Simulation summary

Compound  Space group  Theory  Remark  Magnetization M [μB/atom]
Heusler MgNi2In  -  r2SCAN  -  0.0
CrTeCl  Pmmn, orthorhombic  r2SCAN+rVV10  the magnetic order is undecided  1.0
Zr3S4  Amm2  r2SCAN  -  0.0
Ba2O(SO4)  C2/m, monoclinic  r2SCAN  -  0.0